DFT results

formula; space group; system; functional; remark; result
Ti2GaC; R-3m; (11-20) surface, 7.6 Å film; LDA; doubtful: it includes the strain energy of another functional's geometry; surface energy 2.76 J/m2
RbKMg2Bi2; P4mm; Cs_K center, 1 out of 4; GGA-PBEsol; -; "computed widest gap near the Fermi level 0.378 eV; computed gap between filled and empty levels 0.378 eV"
K2CdSn; Cmcm; In_Cd center, 1 out of 8; HSE; -; computed gap between filled and empty levels 0.000 eV
Al5As4Bi; I-4; -; HSE; -; computed band gap 1.86 eV